Calculated properties

## a single Ir adatom on Ti(0001) under 1.5% of biaxial compression
DFT (PBEsol) results
remark: the program warned about an electronic state
d_TS(ad–Ti), shortest, lowest-barrier hop: 2.30 Å
saddle-point height over the outermost atom of the clean surface, lowest-energy hopping path: 1.65 Å
size of the adatom's Hirshfeld spin moment at the activated state of the easiest hop: 0.00 Bohr magnetons